GW (G0W0@HSE06) run on GaBP2 in P-4m2, #115, +0.8% uniaxial strain along [100] finished: calculated E_g^dir = 1.675 eV
GGA-PBEsol run on N2Se3O2 in C2/c, #15 finished: calculated band gap E_g = 0.30 eV
GGA-PBEsol run on TiTaZn2 in P4/mmm, #123 finished: polycrystalline longitudinal elastic wave velocity v_l = 4.947 km s⁻¹, polycrystalline shear wave velocity = 2.676 km s⁻¹, Θ_D (elastic) = 359.4 K
r²SCAN+SOC run on Ta2Li in P2_1/m, #11 finished: calculated band gap E_g = 0.00 eV